Calculated properties

An O atom (neighbours Zn at 1.83 Å (which has 3 O), Zn at 1.92 Å (4 O), In at 2.10 Å (4 O); 3.96 Å from the defect) at an O vacancy holding one H (charge -1; as H on metal; the missing O was bonded to 3 In and 1 Zn; nearest metals Zn at 1.9 Å, In at 2.2 Å, In at 2.6 Å, In at 3.1 Å and Zn at 3.7 Å) in amorphous phase of In-Ga-Zn-O with 1:1:2 cation stoichiometry was studied in LAK ΔSCF on r2SCAN geometries (remark: not checked against measurements; a learned potential made the glass; metals trap two of the electrons, and in HSE06 such forms are almost never as stable as charge +1; includes a lasting rearrangement of the glass; without the cell's charged background, about 0.2 eV higher per unit of positive charge), where its O 1s core-level binding energy shift relative to the O average in the defect-free film equals -1.04 eV. A Zn atom (neighbours O at 1.88, 1.96, 1.97 and 2.02 Å; nearest metal Zn at 2.98 Å; 2.59 Å from the defect) at interstitial H (charge +1; as a hydroxyl; nearest metals Zn at 2.4 Å, In at 2.5 Å, Zn at 2.6 Å, In at 2.7 Å and Ga at 3.0 Å) in amorphous In-Ga-Zn oxide (In:Ga:Zn = 4:2:3) was studied in r2SCAN (remark: such values missed their lab check; a learned potential made the glass), where its ⁶⁷Zn C_Q equals -16.8 MHz and its EFG tensor asymmetry equals 0.44. the short-circuited Ru(0001)/Pca2_1-Hf0.5Zr0.5O2(111)/Ru(0001) heterostructure (6 cation layers, ordered alloy, hcp Ru strained to match the film, abrupt interfaces, single domain, P referenced to cubic fluorite, 1/2 extra F per outermost cation at the top interface, P pointing toward that interface) was studied in r2SCAN+rVV10 (remark: the same calculation in HSE06 missed its lab check), where its electron Schottky barrier height with polarization pointing away from the interface equals 1.89 eV, its n-type SBH (polarization into the interface) equals 2.14 eV, its hole injection barrier at the electrode from which the polarization points away equals 2.75 eV and its hole injection barrier at the electrode to which the polarization points equals 2.49 eV. L12 TiIr3 [No. 221] was studied in RPBE + Boltzmann transport (remark: the same calculation in r2SCAN missed its lab check), where its ρph(295 K) equals 13.5 micro-ohm cm, its ρph(373 K) equals 17.2 micro-ohm cm and its ρph(673 K) equals 30.9 micro-ohm cm. A Ga atom (bonded to 4 O at 1.79 to 1.87 Å) in amorphous phase of In-Ga-Zn-O with 1:1:4 cation stoichiometry (non-defective cell, melt-quench realization 1) was studied in LAK on r2SCAN geometries (remark: such values missed their lab check; a learned potential made the glass), where its ⁷¹Ga QCC (C_Q) equals -13.6 MHz. The reaction [C5H7O2]* + Ru(tmm)(CO)3 → [C5H7O2]Ru(tmm)(CO)2* + CO (Ru(tmm)(CO)3 = tricarbonyl(trimethylenemethane)ruthenium) at a full inhibitor layer of acetylacetone (enol) (bound by Hacac → C5H7O2* + ½ H2; 3.4 per nm²), less one molecule per cell, on clean TiN(100) (supercell area 1.78 nm², p_gas = 10 Pa) was studied in transition-state theory on r2SCAN+rVV10 (remark: not checked against measurements; a structure isn't fully relaxed; from a constrained structure, not a true saddle; its electronic state is in doubt; with estimated vibrations), where its Arrhenius activation energy for reaction from the adsorbed state (250 °C) equals 2.25 eV, its log10 of the pre-exponential factor for the reaction from the adsorbed state in s⁻¹ at 250 °C equals 11.0 and its log k (base 10, k in s⁻¹) for the surface reaction from the adsorbed state at 250 °C equals -10.7. Within rev-vdW-DF2//r2SCAN+rVV10, (cyclopentadienyl)tris(dimethylamido)hafnium adsorbed on a full inhibitor layer of HCOOH (bound by HCOOH + OH* → CHO2* + H2O; 4.1 per nm²) on non-crystalline SiO2 with 4.1 surface OH groups per square nanometer (1.45 nm² of surface per supercell) (remark: not checked against measurements; one patch of a glass that a learned potential made; the slab has a lower form) is found to have an adsorption energy of the intact molecule, negative when bound of -0.58 eV. B at a vacancy trap on the Si sublattice of Ni3Si [No. 221] (B uptake from B2H6 with H2 evolution, at a site bordered by 12 Ni, counting the cost of creating the vacancy by moving one Si to its elemental phase) was studied in r2SCAN+rVV10 on rescaled r2SCAN geometries (remark: not checked against measurements), where its solution energy without ZPE correction equals 2.52 eV and its zero-point-corrected dissolution energy (zero-point term from r²SCAN) equals 2.11 eV. The reaction Hf(NMe2)4 → Hf(NMe2)3* + NMe2* (Hf(NMe2)4 = tetrakis(dimethylamido)hafnium) at a full inhibitor layer of butanethiol (bound by BuSH → C4H9S* + H*; 5.1 per nm²) on bare C54-TiSi2(001) (1.57 nm² cell) was studied in rev-vdW-DF2//r2SCAN+rVV10 (remark: not checked against measurements; a surface atom is drawn up, over an unknown barrier; from a constrained structure, not a true saddle; includes a rearrangement of the surface; other bonds change too; the inhibitors move aside, over an unknown barrier; the slab has a lower form), where its transition-state energy relative to the separated reactants equals 3.24 eV, its ΔE‡ (from the adsorbed state) equals 3.72 eV and its change in transition-state energy due to the inhibitor (inhibited − uninhibited, most favorable site on each) equals 5.86 eV. The ligand transfer Cl* + CF3COOH → CF3COO* + HCl, which hands CF3COO to a top Cu atom (originally bonded to 3 Cl) on (110) facet of CuCl (periodic surface cell, 1.60 nm² in area) was studied in RPBE//r2SCAN+rVV10 (remark: not checked against measurements; the ligand ends on another atom; the whole slab distorted, so it may not be the real surface), where its energy of the separated products relative to the separated reactants equals 0.80 eV. Mo on C's site in 3C-SiC [F-43m] was studied in DD-RSH-CAM (remark: less sure for a partly filled d or f shell), where its (+2/+1) charge transition level above the VBM equals 1.33 eV, its (+2/+1) charge transition level below the CBM equals 1.11 eV, its (+1/0) charge transition level above the VBM equals 1.93 eV and its donor ionization energy (+1/0) equals 0.51 eV. Within HISS, a Si interstitial (Si_i) in β-Si3N4 (total magnetization (μB): 1 for q = -1, 0 for q = -2) (remark: this method missed its lab check) is found to have a (-1/-2) charge transition level above the VBM of 5.36 eV and a (-1/-2) charge transition level below the CBM of 1.26 eV. Within LAK with a full core hole on r2SCAN geometries, an O atom (neighbours Zn at 1.92 Å (which has 4 O), Zn at 2.01 Å (5 O), In at 2.06 Å (4 O), Zn at 2.07 Å (5 O)) in amorphous phase of In-Ga-Zn-O with 2:1:2 cation stoichiometry (defect-free, melt-quenched sample 1, broadened by 1 eV, energy scale aligned to the experimental peak of ZnO) (remark: not checked against measurements; a learned potential made the glass) is found to have a X-ray absorption cross-section σ at O K-edge peak 1 of 4 of 1.18 Mb, an O K-edge absorption cross section at the 2nd of 4 peaks of 1.08 Mb, an O K-edge XANES intensity at the top of peak 3 of 4 (as a cross section) of 0.37 Mb and an O K-edge absorption cross section at the 4th of 4 peaks of 0.38 Mb. Within rev-vdW-DF2 with HSE06 band edges, an interstitial C atom (C_i) in ordered In0.75Al0.25As [No. 215] (ordered compound, μi set to the pure elements) (remark: a lower state may be missing; not checked against measurements) is found to have a formation energy with the Fermi level at midgap of 4.33 eV and a thermodynamically stable charge state at EF = E_VBM + Eg/2 of 1 e. Nb on Ga's site in CuAu-I ordered InGaAs2 [P-4m2] (net spin 1 μB at charge +1 and 2 μB at charge 0) was studied in HSE06 (remark: such values missed their lab check), where its E_rel (q = +1, from the q = 0 geometry) equals 0.12 eV, its Huang–Rhys factor in charge state +1, starting from the geometry of charge state 0 equals 5.5, its 1D effective phonon energy ħΩ, charge +1, +1/0 CCD equals 20 meV, its E_rel (q = 0, from the q = +1 geometry) equals 0.12 eV, its Huang–Rhys factor in charge state 0, starting from the geometry of charge state +1 equals 5.5 and its 1D effective phonon energy ħΩ, charge 0, +1/0 CCD equals 20 meV. Within PBEsol + Boltzmann transport with a constant mean free path, BaMg2Sn2 [No. 129] (relaxed using the r2SCAN functional) (remark: the same calculation in r2SCAN missed its lab check; a component's sign depends on the scattering that is assumed; may not be converged; so anisotropic that a polycrystal's value can lie far from the mean) is found to have a low-field Hall coefficient R0 for H ∥ a at T = 295 K of -16.2 ×10⁻¹⁰ m³/C, an ordinary Hall coefficient R0 in the low-field limit (T = 295 K, H ∥ c, negative for electrons) of 0.485 ×10⁻¹⁰ m³/C and an ordinary Hall coefficient R0 in the weak-field limit at 295 K, averaged over directions (negative for electron-like carriers) of -10.6 ×10⁻¹⁰ m³/C. Within r2SCAN+rVV10, Al0.75Sc0.25N:Ga (16.7 cat%), layered hexagonal structure with the layers fixed flat (epitaxially strained to the (0001) plane of the wurtzite phase at -3% biaxial strain, single Al28Sc12Ga8N48 SQS) (remark: not checked against measurements) is found to have an energy referenced to the wurtzite film of 572.1 meV per formula unit. B at the [1-10]-tilt Σ11 (113) symmetric grain boundary in fcc Cu (1.18 solutes per nm² of boundary) was studied in RPBE (remark: the same calculation in r2SCAN missed its lab check), where its most negative segregation energy among the sites, from the most stable site in bulk Cu (negative = attractive) equals -0.97 eV. the splitting of surface-bound NH3 into surface-bound NH2 and H on the rhodium (111) surface already carrying 1.9 cyclopentadienyl ligands per square nanometer (slab area 1.57 × 10⁻¹⁴ cm² per cell) was studied in r2SCAN+rVV10//rev-vdW-DF2 (remark: the same calculation in rev-vdW-DF2 missed its lab check on clean surfaces' barriers; the slab's lower magnetic state isn't used; the clean surface's cell may differ in width), where its difference in gas-referenced transition-state energy between the covered and clean surfaces (covered − clean) equals 0.22 eV. A Ni atom (in C3NiO3; bonded to 3 C, and to 2 Ni and Al of the surface) of reacted Ni(CO)4 (split into C3NiO3 (on Al and Ni) and CO (on Ni)) on clean NiAl(110) (adsorbate coverage of 1.08 per nm²) was studied in RPBE ΔSCF on r2SCAN+rVV10 geometries (remark: not checked against measurements; other products may be lower; less sure for a transition metal in a compound), where its Ni 2p3/2 binding energy shift relative to Ni bonded to 4 C in gas-phase Ni(CO)4, with the work function of the adsorbate-free surface added equals -3.27 eV. Within LAK + Boltzmann transport with a constant relaxation time, Zr2CuSi4 [No. 63] (r2SCAN-optimized geometry with lattice parameters c < a < b) (remark: the same calculation in r2SCAN missed its lab check on Hall coefficients for a constant mean free path; a component's sign depends on the scattering that is assumed; so anisotropic that a polycrystal's value can lie far from the mean) is found to have a low-field Hall coefficient R0 for H ∥ a at T = 295 K of 7.88 ×10⁻¹⁰ m³/C, a low-field Hall coefficient R0 for H ∥ b at T = 295 K of -0.411 ×10⁻¹⁰ m³/C, an ordinary Hall coefficient R0 in the low-field limit (T = 295 K, H ∥ c, negative for electrons) of 11.8 ×10⁻¹⁰ m³/C and an ordinary Hall coefficient R0 in the weak-field limit at 295 K, averaged over directions (negative for electron-like carriers) of 6.42 ×10⁻¹⁰ m³/C. Within r2SCAN, an O atom (bonded to 2 In and 1 Ga; 3.16 Å from the defect) at an O vacancy (charge 0; the missing O was bonded to 1 In, 1 Ga and 1 Zn; nearest metals Ga at 1.5 Å, In at 1.9 Å, Zn at 2.2 Å, Ga at 3.3 Å and Ga at 3.4 Å) in low-density amorphous InGaZnO4 (4.75 g/cm³) (remark: such values missed their lab check; a learned potential made the glass; the sign means little, as η is near 1) is found to have a NQCC C_Q for ¹⁷O of 2.96 MHz and an EFG tensor asymmetry of 0.91. gaseous Ge(vinyl)4 (name: tetravinylgermane) was studied in r2SCAN-D4//ωB97X-D3(BJ) (remark: not checked against measurements), where its IP_vert equals 8.84 eV and its adiabatic ionization potential with rearrangement of the cation equals 7.68 eV. A Cr atom occupying a Hf lattice site (Cr_Hf) in monoclinic HfO2 (charge +2, spin 1, about C1 symmetry, nucleus: O with 3 Hf at 2.05 to 2.14 Å, 5.23 Å from the atom with the most spin) was studied in DD-PBE0 on HSE06 geometries (remark: a lower, rearranged state exists), where its ¹⁷O Fermi contact term equals -6.72 MHz, its axial component of the ¹⁷O hyperfine tensor, (A∥ − A_iso)/2 equals -8.09 MHz, its electric quadrupole interaction constant eQV_zz/h of O-17 equals -0.86 MHz and its integrated spin magnetization in the atom's Voronoi volume equals 0.095 electrons.